DFT results

PBEsol on HSE06 geometries gives a Lu–Ti defect pair (Lu_{Hf}–Ti_{Hf}) in monoclinic HfO2 (P2_1/c) (charge +1, spin 1, about C1 symmetry, nucleus: O with 2 Hf at 2.00 to 2.13 Å and 1 Lu at 2.14 Å, 5.24 Å from the atom with the most spin) an isotropic part of the ¹⁷O hyperfine tensor of -4.10 MHz, a ¹⁷O dipolar hyperfine coupling T (A∥ = a_iso + 2T) of -5.74 MHz, a quadrupolar coupling constant χ of oxygen-17 of -1.27 MHz and a spin density integrated over the atom's Voronoi cell of 0.080 electrons.